First-principles data

compound & case & theory & remark & result \\
\hline
gaseous SeMePh & name: methyl(phenyl)selenium & binary-encounter-Bethe (BEB) theory on G0W0 levels//ωB97X-D3(BJ) & not checked against measurements & electron energy at the peak of the ionization cross section 68 eV \\
amorphous HfO$_2$ with 6.7 × 10¹⁴ OH groups/cm² & reaction O-TiCl3* + H2O → O-TiCl2(OH)* + HCl (co-reactant's ligand exchange; following O-H* + TiCl4 → O-TiCl3* + HCl; the grafted Ti is bonded to one O and one OH of the surface), lateral cell size 1.19 nm² & transition-state theory on r2SCAN+rVV10 & this method missed its lab check on barriers; one patch of a glass that a learned potential made; the products lie above the transition state & log10 of the rate of crossing the barrier in s⁻¹ (from the gas at 1 Torr, per free site, 100 °C) 4.2; log10 of the rate of crossing the barrier in s⁻¹ (from the gas at 1 Torr, per free site, 200 °C) 3.8; log10 of the rate of crossing the barrier in s⁻¹ (from the gas at 1 Torr, per free site, 300 °C) 3.5; log10 of the rate of crossing the barrier in s⁻¹ (from the gas at 1 Torr, per free site, 400 °C) 3.3; log10 of the rate constant of crossing the barrier in s⁻¹ (from the adsorbed state, 100 °C) 6.0; log10 of the rate constant of crossing the barrier in s⁻¹ (from the adsorbed state, 200 °C) 7.3 \\
amorphous oxide of Ga and Zn in the atomic ratio 5:1 & O atom (bonded to 3 Ga at 1.86 to 1.96 Å), melt-quench model no. 7, without defects & r²SCAN & such values missed their lab check; a learned potential made the glass & quadrupole coupling C_Q of ¹⁷O 6.95 MHz; field-gradient asymmetry η 0.17 \\
adsorbate-free β-Ga$_2$O$_3$(010) & surface Ga atom (bonded to 3 O, and to C of the adsorbate; 0.1 Å above the adsorbate-free surface's top heavy atom) beside intact adsorbed acetylacetone (enol), coverage 0.73 × 10¹⁴ cm⁻² & r2SCAN ΔSCF on r2SCAN+rVV10 geometries & its lab check passed, but had no case like this; the surface is metastable, as it has a lower form; its calibration, in a metal, may not carry over; at best metastable, as a reacted form is lower; a bond of the surface opens & core-level Ga 2p3/2 binding energy (from the vacuum level of the adsorbate-free surface, calibrated to one measured line) 1122.77 eV \\